Calculated properties

| Formula | System | Theory | Remark | Result |
|---|---|---|---|---|
| clean Ru(0001) | reaction [C8H17O3P]H* + Hf(NMe2)4 → [C8H17O3P]Hf(NMe2)3* + HNMe2 (Hf(NMe2)4 = tetrakis(dimethylamido)hafnium) at a full inhibitor layer of octylphosphonic acid (bound by OctPO3H2 → PC8H18O3* + ½ H2; 5.7 per nm²), less one molecule per cell,, 1.57 nm² cell, gas at 10 Pa | transition-state theory on rev-vdW-DF2//r2SCAN+rVV10 | not checked against measurements; a lower path may exist; from a constrained structure, not a true saddle; the final products' energy is unknown; the reference layer relaxed to a lower form; with estimated vibrations | log10 of the net rate per site in s⁻¹ at 150 °C, ignoring competing reactions -70.8; log10 of the net rate per site in s⁻¹ at 250 °C, ignoring competing reactions -58.5; log10 of the net rate per site in s⁻¹ at 350 °C, ignoring competing reactions -50.2 |
| Si0.5Ge0.5(100)-(2×1), with one H on each dimer atom | reaction Si-H* + SiH3Cl → Si-Cl* + SiH4, 1.22 nm² cell, gas at 10 Pa | transition-state theory on HSE06-D3(BJ)//r2SCAN+rVV10 | r2SCAN+rVV10 missed its lab check on sticking probabilities; one random arrangement of the alloy; with estimated vibrations | log10 of the net rate per site in s⁻¹ at 150 °C, ignoring competing reactions -14.7; log10 of the net rate per site in s⁻¹ at 250 °C, ignoring competing reactions -11.6; log10 of the net rate per site in s⁻¹ at 350 °C, ignoring competing reactions -9.5; log10 of the net rate per site in s⁻¹ at 450 °C, ignoring competing reactions -8.0 |